1. Cu3In2GaS3Se3 (space group P31m, trigonal): DFT-PBE (remark: doubtful: it includes the strain energy of another functional's geometry) mixing enthalpy with respect to P3m1 CuInSSe and P3m1 CuGaSSe -3.053 meV/atom